First-principles data

DFT-r2SCAN gives SrBiO2(NO3) [Cm] (remark: signs depend on the cell's orientation) a piezoelectric strain coefficient (d31) of -0.7 pC/N, a piezoelectric strain coefficient (d32) of 1.3 pC/N, a piezoelectric strain coefficient (d33) of 1.6 pC/N and a piezoelectric strain coefficient (d35) of 0.7 pC/N.
r2SCAN+U and HSE06 predicts that MgSc2VO6 [P1] (remark: signs depend on the cell's orientation) has a piezoelectric strain coefficient (d11) of 0.4 pC/N, a piezoelectric strain coefficient (d12) of -2.4 pC/N, a piezoelectric strain coefficient (d13) of -0.8 pC/N, a piezoelectric strain coefficient (d14) of 1.4 pC/N, a piezoelectric strain coefficient (d15) of 7.8 pC/N and a piezoelectric strain coefficient (d16) of 3.7 pC/N.
r2SCAN and HSE06 gives CuGaCr4S8 [F-43m] (remark: signs depend on the cell's orientation) a piezoelectric strain coefficient (d14) of -0.8 pC/N.
DFT-r2SCAN predicts that CaMg3Si4O12 [C2] (remark: signs depend on the cell's orientation) has a piezoelectric strain coefficient (d34) of -1.0 pC/N and a piezoelectric strain coefficient (d36) of 0.0 pC/N.
DFT-r2SCAN gives Sr3Al3TaSi2O14 [P321] (remark: signs depend on the cell's orientation) a piezoelectric strain coefficient (d11) of -4.2 pC/N and a piezoelectric strain coefficient (d14) of 0.1 pC/N.
DFT-r2SCAN gives alpha-Pb3V2O8 [C2] (remark: signs depend on the cell's orientation) a piezoelectric strain coefficient (d34) of -26.4 pC/N and a piezoelectric strain coefficient (d36) of 21.1 pC/N.
r2SCAN+rVV10 and r2SCAN gives MgZnSe2 [Cm] (remark: signs depend on the cell's orientation) a piezoelectric strain coefficient (d11) of 2.7 pC/N, a piezoelectric strain coefficient (d12) of -0.7 pC/N, a piezoelectric strain coefficient (d13) of -1.9 pC/N, a piezoelectric strain coefficient (d15) of 1.9 pC/N, a piezoelectric strain coefficient (d24) of -5.9 pC/N and a piezoelectric strain coefficient (d26) of -1.9 pC/N.
DFT-r2SCAN predicts that PtSi3As2 [P1] (remark: signs depend on the cell's orientation) has a piezoelectric strain coefficient (d31) of -0.6 pC/N, a piezoelectric strain coefficient (d32) of -0.5 pC/N, a piezoelectric strain coefficient (d33) of 1.4 pC/N, a piezoelectric strain coefficient (d34) of -3.3 pC/N, a piezoelectric strain coefficient (d35) of 0.6 pC/N and a piezoelectric strain coefficient (d36) of 0.0 pC/N.
DFT-r2SCAN predicts that TlBiP2S6 [P21] (remark: signs depend on the cell's orientation) has a piezoelectric strain coefficient (d14) of -11.0 pC/N, a piezoelectric strain coefficient (d16) of 48.0 pC/N, a piezoelectric strain coefficient (d21) of 10.2 pC/N, a piezoelectric strain coefficient (d22) of 74.7 pC/N, a piezoelectric strain coefficient (d23) of -35.0 pC/N and a piezoelectric strain coefficient (d25) of 3.0 pC/N.
DFT-r2SCAN gives Zn3SeS2 [Cc] (remark: signs depend on the cell's orientation) a piezoelectric strain coefficient (d11) of 0.7 pC/N, a piezoelectric strain coefficient (d12) of -0.7 pC/N, a piezoelectric strain coefficient (d13) of 0.0 pC/N, a piezoelectric strain coefficient (d15) of 0.9 pC/N, a piezoelectric strain coefficient (d24) of 1.1 pC/N and a piezoelectric strain coefficient (d26) of -1.4 pC/N.
DFT-r2SCAN gives Ca4Al6O12Te [I-43m] (remark: signs depend on the cell's orientation) a piezoelectric strain coefficient (d14) of 13.8 pC/N.
DFT-r2SCAN predicts that benitoite-type TlGe3TaO9 (remark: signs depend on the cell's orientation) has a piezoelectric strain coefficient (d22) of -1.5 pC/N.